## K₂Sc₂As₂O (space group #139), Ba_K, 1 of 10 replaced
r2SCAN+D3(BJ) results
energy of substitution: -1.2 eV

## Ca3RhCu (space group Pmmn), (001) surface, 12.9 Å film
rVV10 results
remark: doubtful: it includes the strain energy of another functional's geometry
surface formation energy: 0.7 J m-2

## Rh₂CoAl (112̄0) (space group #156), 8.0 Å slab
r2SCAN meta-GGA results
mean NN distance: 2.446 Å
film thickness (nucleus to nucleus): 7.094 Å
min. internuclear distance: 2.377 Å

## SrB2C2 (space group P4/mbm), (100) surface, 8.1 Å film
r2SCAN+D3(BJ)-ATM+SOC results
ionisation energy: 4.2 eV

## AgIn4SbSe8 (space group R3m), neutral Se vacancy (next to 3 In and 1 Sb), 28-atom cell
vdW-DF2 results
DOS within ~0.4 eV of E_F: 0.120 states/eV per atom

## InAlBSb3 (space group Cm)
GGA-PBEsol results
V/N: 27 Å³/atom

## CsMoO3 (space group P21/m), (110) surface, 8.0 Å film
BLYP results
conduction band minimum below the vacuum level: 2.2 eV

## BiTaO4 (space group P-1), C substituting for O (site 2 of 8), 6.25% C
GGA-PBEsol results
remark: doubtful: two programs disagree under PBEsol
maximum site-projected spin moment: 0.961 Bohr magnetons

## Y₂MnSe₂S₂ (space group #74)
GGA-PBEsol results
V/N: 25 Å³/atom

## Cd3Zn3S4Se2 (space group P1), neutral Cd vacancy (next to 2 S and 2 Se), 36-atom cell
r2SCAN meta-GGA results
remark: doubtful: the moment doesn't fit the electron count, so bands are partly filled on this k-mesh
computed widest DOS gap near the Fermi level E_F: 1.580 eV
computed HOMO-LUMO gap: 0.000 eV

## Ti₅TaIn₄ (110) (space group #123), 8.3 Å slab
r2SCAN meta-GGA results
mean NN distance: 2.877 Å
film thickness (nucleus to nucleus): 6.721 Å
min. internuclear distance: 2.756 Å

## RaMg₂S₃ (010) (space group #71), 7.8 Å slab
r2SCAN+D4 results
ionisation energy: 4.7 eV

## InNH₅OF₄ (space group #2), neutral Vac_H (site 3 of 5), 24-atom supercell, elemental reference states
PBEsol+D3(BJ) results
remark: doubtful: it includes the strain energy of another functional's geometry
defect formation energy: 3.2 eV

## Y₂Sc₃InN₆ (space group #10), neutral Sc_Y, 24-site supercell
BLYP results
computed widest DOS gap near the Fermi level E_F: 0.661 eV
computed HOMO-LUMO gap: 0.661 eV

## Ag₉Al₂Sn (space group #123), Fe_Al, 1 of 4 replaced
r2SCAN meta-GGA results
DOS within ~0.4 eV of E_F: 0.350 states/eV per atom
spin polarization P close to the Fermi level: -19.38 %
net spin magnetic moment per cell: 3.386 Bohr magnetons
maximum site-projected spin moment: 3.301 Bohr magnetons

## Ta₃Nb₂Mo₂P₇ (space group #156), Hf_Nb (site 2 of 2), 1 of 6 replaced
PET-OMat-S (machine-learned potential) results
energy of substitution: -0.4 eV